Computed values

* monoclinic hafnium dioxide (P2<sub>1</sub>/c, #14), lanthanum–copper defect pair (La<sub>Hf</sub>–Cu<sub>i</sub>), net charge +2 e: r²SCAN Bader effective charge of an individual O atom at a distance of 0.9 Å from the defect center -1.15 e, Bader effective charge of an individual O atom at a distance of 2.1 Å from the defect center -1.17 e, O Bader charge averaged over 2 atoms located 2.3 Å from the center of the defect -1.31 e, Bader effective charge of an individual Hf atom at a distance of 2.4 Å from the defect center 2.60 e, Bader effective charge of an individual O atom at a distance of 2.6 Å from the defect center -1.35 e, Bader effective charge of an individual Hf atom at a distance of 2.7 Å from the defect center 2.66 e